Simulation summary

Compound  Symmetry  System  Method  Remark  Result
RhPt2Zn3  P4/mmm  (110) surface, 10.7 Å film  r²SCAN  -  mean distance to the nearest neighbour 2.576 Å; distance between the film's outermost nuclei 8.902 Å; shortest distance between two atoms 2.532 Å
strontium cobalt copper phosphide (Sr2CoCuP2)  P-6m2, #187  (11-20) surface plane, 5.9 Å film  HSE  -  net moment 0.3 μB/atom
barium tantalum oxide (Ba2TaO4)  I4/mmm, #139  -  GGA-PBEsol  -  theoretical band gap 0.0 eV
scandium gallium aluminum nitride (ScGa2AlN4)  Pm, #6  -  GGA-PBEsol  -  elastic Debye temperature 595.5 K
Ag3CuAl2  P4mm  (110) surface, 8.6 Å film  r²SCAN  -  surface energy 1.1 J/m2
Cs2Al2P2S  C2/m  -  HISS+SOC  -  theoretical band gap 2.9 eV
K2AgSb  Cmcm  -  r²SCAN50  -  theoretical widest gap near the Fermi level 3.626 eV; theoretical gap between filled and empty levels 3.626 eV
intermetallic Sr2Ir  Fm-3m, #225  -  rev-vdW-DF2  doubtful: it includes the strain energy of another functional's geometry  energy of formation 0.0 eV/atom
intermetallic Yb2Pd2In  P4/mbm, #127  substitutional Pb on the In site, 1 in 6  DFT-LDA  -  substitution energy 0.2 eV
La3RhPt2In3  P-62m  (10-10) surface, 13.3 Å film  HSE  -  density of states within about 0.2 eV of the Fermi level 0.548 states/eV per atom
HfAgZn  -  (100) film, about 8 Å thick (on the ordered crystal's own axes)  r²SCAN  -  density of states within about 0.2 eV of the Fermi level 0.777 states/eV per atom
niobium molybdenum aluminum carbide (NbMoAlC)  P63mc, #186  neutral Al-on-Nb antisite defect, 32-atom cell, from the pure elements  HSE  doubtful: it includes the strain energy of another functional's geometry  defect formation energy 1.7 eV
InBN2  I-42d  (110) surface, 6.3 Å film  DFT-LDA  doubtful: it includes the strain energy of another functional's geometry  surface energy 1.5 J/m2
barium rhodium gallium arsenide (BaRh2GaAs)  I4mm, #107  (100) surface plane, 4.2 Å film  r²SCAN+SOC  doubtful: it includes the strain energy of another functional's geometry  surface energy 1.2 J/m2
HfPd5Al  P4/mmm  -  WC  doubtful  density of states within about 0.4 eV of the Fermi level 0.198 states/eV per atom
intermetallic CoNiCuAl3  P4mm, #99  substitutional Au on the Ni site, 1 in 4  PBEsol+DMFT  -  largest lasting moment of a d shell in the paramagnet 0.327 μB; largest instantaneous moment of a d shell 1.359 μB